Simulation summary

We ran PBEsol, quasi-harmonic to first order on the zirconium niobium silicide ZrNbSi [I4/mmm] and found that its thermal expansion along c at 300 K by PBEsol is 5.1 10⁻⁶/K.